DFT results

NbHf4C2N3 (space group Cm)
functional: PET-MAD-S 1.6 (machine-learned potential)
remark: without LO-TO splitting
highest zone-center phonon frequency: 610 cm-1